Task: estimate the GGA-PBEsol result for RhGa2Al6 (P-62m, no. 189) (remark: without LO-TO splitting).
Answer: highest zone-center phonon 309 cm-1

Q: What does HSE06+D3(BJ) give for C4F12O5Sb2 (C2/c, no. 15) (at 4 GPa) (remark: without LO-TO splitting)?
A: The highest zone-center phonon is 1716 cm-1.